Computed values

According to evGW@r2SCAN, Li2SnGeSe4 (I-42m) has a calculated smallest direct gap of 2.215 eV.
According to LDA, SrAg2Se2 (C2/c, no. 15) (remark: doubtful: it includes the strain energy of another functional's geometry) has a formation energy of -0.79 eV/atom.